First-principles data

Experimentally, SrRuO3 (perovskite) has a saturation moment per atom of 0.32 μB (approximate, ground state). With HSE06, we obtain for SrRuO3 (Imma) a net magnetic moment of 0.40 μB per atom.